When Al-substituted rutile TiO₂ with interstitial lithium (8-f.u. supercell, 1 Al_Ti, 1 Li_i) (lowest arrangement found, stress-free, space group P1, the ideal rutile cell's axes a ≤ b, single domain at 0 K and fixed strain) is calculated with LDA (remark: the same calculation in r2SCAN+rVV10 missed its lab check; the cell is polar, so this may be a frozen ferroelectric's response; undoped rutile TiO2 comes out much too soft), the mean static permittivity is 85.1, the static permittivity along a is 64.1, the static permittivity along b is 84.5 and the static permittivity along c is 107. We ran HSE06 on the polar Pca2₁ phase of ZrO₂ with 6.25 cat.% C (stress-free, one quasi-random Zr30C2O64 cell) and found that its mean static permittivity (at fixed strain) is 23.6, its static permittivity along the long axis a (at fixed strain) is 20.4, its static permittivity along b (at fixed strain) is 23.9 and its static permittivity along the polar axis c (at fixed strain) is 26.4. When HfO₂ in the tetragonal P42/nmc structure with Ca replacing 3.12% of the cations, charge-balanced by vacancies on 1.56% of the O sites (clamped to the polar phase's (001) plane at -1% biaxial strain, in its own lowest orientation, one quasi-random Hf31CaO63 cell) is calculated with r2SCAN+rVV10 (remark: this method missed its lab check; linear only in small fields; functionals disagree widely), the mean static permittivity (at fixed strain) is 64.5, the static permittivity normal to the film (at fixed strain, with its fourfold axis in the film's plane) is 94.7, the lowest principal static permittivity (at fixed strain) is 18.5, the middle principal static permittivity (at fixed strain) is 77.9 and the highest principal static permittivity (at fixed strain) is 97.0. When yttrium-doped TiO₂ anatase with interstitial hydrogen (2 Y in place of Ti and 2 H_int in 8 formula units) (lowest arrangement found, stress-free, space group P1, the ideal anatase cell's axes a ≤ b, single domain at 0 K and fixed strain) is calculated with r2SCAN+rVV10 with PBEsol's Born charges and ε∞ (remark: this method missed its lab check; the anatase cell is partly reconstructed), the mean static permittivity is 36.9, the static permittivity along a is 55.7, the static permittivity along b is 24.7 and the static permittivity along c is 30.2. When tetragonal (P42/nmc) Hf₀.₅Zr₀.₅O₂ co-doped with Gd on 6.25% and Ce on 3.12% of the cation sites, with compensating vacancies on 1.56% of the O sites (stress-free, one quasi-random Zr15Hf14Gd2CeO63 cell) is calculated with r2SCAN+rVV10 (remark: this method missed its lab check), the mean static permittivity (at fixed strain) is 44.4, the lowest principal static permittivity (at fixed strain) is 22.4, the middle principal static permittivity (at fixed strain) is 44.9 and the highest principal static permittivity (at fixed strain) is 65.9. We ran LDA on tetragonal (P42/nmc) ZrO2 with Al on 3.12% of the cation sites, Y on 3.12% of the cation sites and compensating vacancies on 1.56% of the O sites (stress-free, one quasi-random Zr30AlYO63 cell) (remark: the same calculation in r2SCAN+rVV10 missed its lab check) and found that its mean static permittivity (at fixed strain) is 36.6, its lowest principal static permittivity (at fixed strain) is 22.1, its middle principal static permittivity (at fixed strain) is 43.1 and its highest principal static permittivity (at fixed strain) is 44.6. When Be-doped rock-salt MgO (4 Be replacing Mg in 16 formula units) (one quasi-random cell, (111) film at -2% biaxial strain, space group P1, pseudocubic axes a ≤ b ≤ c, single domain at 0 K and fixed strain) is calculated with r2SCAN+rVV10 with PBEsol's Born charges and ε∞ (remark: this method missed its lab check; for one orientation of the dopants; r2SCAN+rVV10 misses the rise in permittivity seen in real (Be,Mg)O films), the mean static permittivity is 9.46, the static permittivity normal to the film is 9.92, the static permittivity along a is 9.44, the static permittivity along b is 8.89 and the static permittivity along c is 10.1. We ran LDA on a (110)-stacked superlattice of perovskite-structured SrTiO₃ and LaAlO₃ (2 and 2 cation planes in turn, stress-free, space group P2/m, pseudocubic axes a ≤ b, single domain at 0 K and fixed strain) (remark: the same calculation in r2SCAN+rVV10 missed its lab check; omits the quantum motion that keeps real SrTiO3 non-polar) and found that its mean static permittivity is 45.0, its static permittivity normal to the layers is 43.5, its static permittivity along a is 41.4, its static permittivity along b is 39.8 and its static permittivity along c is 53.9. We ran r2SCAN+rVV10 on t-phase (P42/nmc) Hf₀.₅Zr₀.₅O₂ with Si dopants on 3.12% of cation sites and non-charge-compensating vacancies on 1.56% of O sites (stress-free, one quasi-random Zr16Hf15SiO63 cell) (remark: this method missed its lab check; functionals disagree widely) and found that its mean static permittivity (at fixed strain) is 49.9, its lowest principal static permittivity (at fixed strain) is 20.2, its middle principal static permittivity (at fixed strain) is 58.8 and its highest principal static permittivity (at fixed strain) is 70.6. When Hf₀.₅Zr₀.₅O₂ in the tetragonal P42/nmc structure with Ca replacing 3.12% of the cations, charge-balanced by vacancies on 1.56% of the O sites (clamped to the polar phase's (111) plane at +2% biaxial strain, in its own lowest orientation, one quasi-random Zr16Hf15CaO63 cell) is calculated with LDA (remark: the same calculation in r2SCAN+rVV10 missed its lab check; the tetragonal cell is distorted, and is tetragonal only on average; linear only in small fields), the mean static permittivity (at fixed strain) is 36.8, the static permittivity normal to the film (at fixed strain, with its fourfold axis at about 55° to the film's normal) is 28.2, the lowest principal static permittivity (at fixed strain) is 20.7, the middle principal static permittivity (at fixed strain) is 37.2 and the highest principal static permittivity (at fixed strain) is 52.4. When monoclinic (P21/c) Hf0.5Zr0.5O2 with Y on 12.5% of the cation sites and Nb on 12.5% of the cation sites (stress-free, one quasi-random Hf12Zr12Y4Nb4O64 cell) is calculated with r²SCAN, the mean static permittivity (at fixed strain) is 20.5, the lowest principal static permittivity (at fixed strain) is 16.6, the middle principal static permittivity (at fixed strain) is 21.4 and the highest principal static permittivity (at fixed strain) is 23.6. When anatase TiO₂ co-doped with 1 B and 1 Ta on Ti sites per 8 formula units (lowest arrangement found, stress-free, space group P1, the ideal anatase cell's axes a ≤ b, single domain at 0 K and fixed strain) is calculated with r2SCAN+rVV10 with PBEsol's Born charges and ε∞ (remark: this method missed its lab check; the cell is polar, so this may be a frozen ferroelectric's response), the mean static permittivity is 35.8, the static permittivity along a is 41.4, the static permittivity along b is 43.4 and the static permittivity along c is 22.7. We ran r2SCAN+rVV10 with PBEsol's Born charges and ε∞ on rutile TiO₂ codoped with 2 La_Ti and 1 Mo_Ti per 8 f.u. (lowest arrangement found, stress-free, space group P1, the ideal rutile cell's axes a ≤ b, single domain at 0 K and fixed strain) (remark: this method missed its lab check; the rutile cell is partly reconstructed; the cell is polar, so this may be a frozen ferroelectric's response; undoped rutile TiO2 comes out much too soft) and found that its mean static permittivity is 36.3, its static permittivity along a is 42.1, its static permittivity along b is 45.5 and its static permittivity along c is 21.2. When tetragonal ZrO₂:Ga,Ta (P42/nmc, 3.12% Ga and 3.12% Ta relative to all cations) (stress-free, one quasi-random Zr30GaTaO64 cell) is calculated with PBEsol (remark: the same calculation in r2SCAN+rVV10 missed its lab check; linear only in small fields), the mean static permittivity (at fixed strain) is 56.8, the lowest principal static permittivity (at fixed strain) is 19.9, the middle principal static permittivity (at fixed strain) is 72.4 and the highest principal static permittivity (at fixed strain) is 78.2. We ran r²SCAN on polar orthorhombic (Pca21) Hf0.5Zr0.5O2 with Al on 3.12% of the cation sites and Ta on 3.12% of the cation sites (stress-free, one quasi-random Hf15Zr15AlTaO64 cell) and found that its mean static permittivity (at fixed strain) is 24.2, its static permittivity along the long axis a (at fixed strain) is 20.5, its static permittivity along b (at fixed strain) is 26.4 and its static permittivity along the polar axis c (at fixed strain) is 25.8. When monoclinic (P21/c) ZrO2 with Mg on 3.12% of the cation sites and compensating vacancies on 1.56% of the O sites (clamped to the polar phase's (111) plane at -1% biaxial strain, in its own lowest orientation, one quasi-random Zr31MgO63 cell) is calculated with r2SCAN+rVV10 (remark: not checked against measurements; the monoclinic phase is strongly distorted), the mean static permittivity (at fixed strain) is 25.5, the static permittivity normal to the film (at fixed strain, with its long axis at about 55° to the film's normal, its twofold axis at about 55° to the film's normal and the normal within its acute angle) is 24.1, the mean optical permittivity is 4.83, the lowest principal static permittivity (at fixed strain) is 17.7, the middle principal static permittivity (at fixed strain) is 24.8 and the highest principal static permittivity (at fixed strain) is 34.0. We ran PBEsol on rutile TiO2 with 2 La for Ti and 1 O vacancy in 12 formula units (lowest arrangement found, stress-free, space group P1, the ideal rutile cell's axes a ≤ b, single domain at 0 K and fixed strain) (remark: the same calculation in r2SCAN+rVV10 missed its lab check; the rutile cell is probably only metastable; the rutile cell is partly reconstructed; the rutile cell can't hold a distortion that may lower it; the cell is polar, so this may be a frozen ferroelectric's response; undoped rutile TiO2 comes out much too soft) and found that its mean static permittivity is 50.9, its static permittivity along a is 43.2, its static permittivity along b is 70.9 and its static permittivity along c is 38.5. When tetragonal (P42/nmc) HfO₂ co-doped with Gd on 6.25% and Si on 3.12% of the cation sites, with compensating vacancies on 1.56% of the O sites (stress-free, one quasi-random Hf29Gd2SiO63 cell) is calculated with PBEsol (remark: the same calculation in r2SCAN+rVV10 missed its lab check; the cell is held, and may deform if free), the mean static permittivity (at fixed strain) is 42.7, the lowest principal static permittivity (at fixed strain) is 22.7, the middle principal static permittivity (at fixed strain) is 44.6 and the highest principal static permittivity (at fixed strain) is 60.8. When rutile TiO2 with 4 Si for Ti in 8 formula units (one quasi-random cell, stress-free, space group Cm, the ideal rutile cell's axes a ≤ b, single domain at 0 K and fixed strain) is calculated with r2SCAN+rVV10 with PBEsol's Born charges and ε∞ (remark: this method missed its lab check; the cell is polar, so this may be a frozen ferroelectric's response; undoped rutile TiO2 comes out much too soft), the mean static permittivity is 34.1, the static permittivity along a is 36.0, the static permittivity along b is 36.0 and the static permittivity along c is 30.5. We ran r2SCAN+rVV10 on the polar Pca2₁ phase of Hf₀.₅Zr₀.₅O₂ with 6.25 cat.% Ce ((001) film at 0% biaxial strain, one quasi-random Hf15Zr15Ce2O64 cell) (remark: not checked against measurements) and found that its mean static permittivity (at fixed strain) is 24.1, its static permittivity normal to the film (at fixed strain) is 25.5, its mean optical permittivity is 5.03, its static permittivity along the long axis a (at fixed strain) is 21.0, its static permittivity along b (at fixed strain) is 25.8 and its static permittivity along the polar axis c (at fixed strain) is 25.5. When monoclinic P21/c HfO₂ doped with 3.12% C on the cation sites (stress-free, one quasi-random Hf31CO64 cell) is calculated with HSE06, the mean static permittivity (at fixed strain) is 16.4, the lowest principal static permittivity (at fixed strain) is 14.3, the middle principal static permittivity (at fixed strain) is 16.9 and the highest principal static permittivity (at fixed strain) is 17.9. We ran HSE06 on polar orthorhombic (Pca21) Hf0.75Zr0.25O2 with uncompensated vacancies on 4.69% of the O sites (stress-free, one quasi-random Hf24Zr8O61 cell) (remark: not checked against measurements) and found that its mean static permittivity (at fixed strain) is 22.3, its mean optical permittivity is 5.09, its static permittivity along the long axis a (at fixed strain) is 19.3, its static permittivity along b (at fixed strain) is 23.8 and its static permittivity along the polar axis c (at fixed strain) is 23.8. We ran LDA on HfO₂ in the tetragonal P42/nmc structure with Nd replacing 6.25% of the cations, charge-balanced by vacancies on 1.56% of the O sites (clamped to the polar phase's (111) plane at 0% biaxial strain, in its own lowest orientation, one quasi-random Hf30Nd2O63 cell) (remark: the same calculation in r2SCAN+rVV10 missed its lab check; the tetragonal cell is distorted, and is tetragonal only on average) and found that its mean static permittivity (at fixed strain) is 31.7, its static permittivity normal to the film (at fixed strain, with its fourfold axis at about 55° to the film's normal) is 29.3, its lowest principal static permittivity (at fixed strain) is 23.4, its middle principal static permittivity (at fixed strain) is 33.5 and its highest principal static permittivity (at fixed strain) is 38.2. When vacancy-compensated Co-doped Pca2₁ Hf₀.₅Zr₀.₅O₂, Co on 3.12% of cation sites and vacancies on 1.56% of O sites (stress-free, one quasi-random Zr16Hf15CoO63 cell) is calculated with LDA (remark: the gap is narrow, which makes responses unsure), the mean static permittivity (at fixed strain) is 23.0, the static permittivity along the long axis a (at fixed strain) is 20.2, the static permittivity along b (at fixed strain) is 24.7 and the static permittivity along the polar axis c (at fixed strain) is 24.1.